Simulation summary

(2×1)-reconstructed Si(100) surface with one Si–OH and one Si–H per dimer, all Si–OH on the same side of the row, surface Si atom (bonded to O and 2 Si, and to O of the adsorbate; 1.4 Å below the adsorbate-free surface's top heavy atom) beside reacted HCHO (inserted into a surface Si-Si bond), coverage 0.85 per nm²
functional: PBEsol ΔSCF on r²SCAN+rVV10 geometries
remark: the surface is metastable, as it has a lower form; other products may be lower
Si 2p3/2 core ionization energy (relative to the vacuum level of the surface with no adsorbate, calibrated using one experimental peak): 105.21 eV
ΔBE(Si 2p3/2) vs. the substrate peak: 1.50 eV

bare β-Si<sub>3</sub>N<sub>4</sub> (0001) surface, surface Si atom (bonded to 3 N, and to N of the adsorbate; 0.2 Å below the adsorbate-free surface's top heavy atom; one of 2 alike) beside reacted HfCp(NMe2)3 (split into C11H22HfN3 (on N and Si) and H (on N)), coverage 0.67 per nm²
functional: HSE06 ΔSCF on r²SCAN+rVV10 geometries
remark: its lab check passed, but had no case like this; the surface is metastable, as it has a lower form; other products may be lower
Si 2p3/2 core ionization energy (relative to the vacuum level of the surface with no adsorbate, calibrated using one experimental peak): 106.41 eV
ΔBE(Si 2p3/2) vs. the substrate peak: -0.40 eV